Computed values

trigonal Ba2H2O2BrCl (P3m1), 2 + 2 superlattice
functional: r2SCAN+D3(BJ)
mean electron mass: 0.41 m_e

ZrSeHI, 2D sheet, two layers, turned 180°, Se over H
functional: HSEsol
remark: doubtful
ionization energy: 3.33 eV

orthorhombic HfTiCo2B6 (Amm2), 1 + 1 superlattice
functional: GGA-PBEsol
volume: 8.5 Å³/atom

cubic RbBaP (F-43m)
functional: HSE
mean electron mass: 0.26 m_e